1. SrPbTi$_{2}$O$_{6}$ [P4mm, No. 99]: MACE-MPA-0 (machine-learned potential) (remark: without LO-TO splitting) highest zone-center phonon frequency 812 cm⁻¹
2. InBP$_{2}$ [P3m1, No. 156], on the lattice of GaBP2: DFT-PBE mean distance to the nearest neighbour 2.058 Å, mean distance from the In site to its 4 nearest neighbours 2.370 Å